Calculated properties

With spin-polarised G0W0@r2SCAN, we obtain for cubic TiV2O4 (space group Fd-3m, no. 227) (start: r²SCAN) a margin from the conduction edge up to the lowest empty d level by G0W0 from r2SCAN of 0.00 eV.
Calculations on monoclinic In2V2O7 (space group C2/m, no. 12) (start: r²SCAN) with spin-polarised G0W0@r2SCAN yield a margin from the conduction edge up to the lowest empty d level by G0W0 from r2SCAN of 0.00 eV.
With spin-polarised G0W0@r2SCAN, we obtain for trigonal BaSrFe4O8 (space group P-31m, no. 162) (start: r²SCAN) a margin from the conduction edge up to the lowest empty d level by G0W0 from r2SCAN of 0.00 eV.
Calculations on MnGa2S4 (space group I-4) (start: r²SCAN) with spin-polarised G0W0@r2SCAN yield a margin from the conduction edge up to the lowest empty d level by G0W0 from r2SCAN of 0.14 eV.